{"formula": "Ba3LaO4", "sg": "I4/mmm", "xc": "DFT-r2SCAN", "average volume per atom [A^3/atom]": 20.0}